Simulation summary

Bi2O12Pb7V in C2, no. 5 was studied in PBE+U, where its mean atomic volume equals 21.7 Å^3/atom.
CoFeSiZn in F-43m, no. 216 (at p = 9 GPa) was studied in PET-OMat-S (machine-learned potential), where its mean atomic volume equals 11.4 Å^3/atom.